DFT results

Ba4Al2O7 (space group R-3m) by PBE => net magnetization 0.00 μ_B/atom
RhSb2 (space group Pa-3) by r²SCAN => net magnetization 0.00 μ_B/atom
BaAg(CN)3 (space group P4/nmm) by r²SCAN => net magnetization 0.00 μ_B/atom
Ca<sub>2</sub>Ni<sub>3</sub>Ru<sub>3</sub>B<sub>4</sub> (space group Imm2) by r²SCAN => net magnetization 0.00 μ_B/atom
CoFeN (space group P4mm) by r²SCAN (remark: the magnetic order is undecided) => net magnetization 0.00 μ_B/atom
Be<sub>2</sub>HCl<sub>3</sub> (space group P-31m) by r²SCAN+rVV10 => net magnetization 0.00 μ_B/atom
CaY<sub>2</sub>H<sub>4</sub> (space group P-3m1) by r²SCAN => net magnetization 0.24 μ_B/atom
CsGe2 (space group P63/mmc) by r²SCAN => net magnetization 0.00 μ_B/atom
YBiO<sub>2</sub>Br<sub>2</sub> (space group P4/nmm) by r²SCAN+rVV10 => net magnetization 0.00 μ_B/atom
NaCrTcO<sub>4</sub> (space group Cm) by r²SCAN+U => net magnetization 0.00 μ_B/atom
Rb<sub>3</sub>Mn<sub>2</sub>As<sub>2</sub>F (space group I4/mmm) by PBE => net magnetization 0.00 μ_B/atom
HfOs2 (space group Fd-3m) by PBE => net magnetization 0.00 μ_B/atom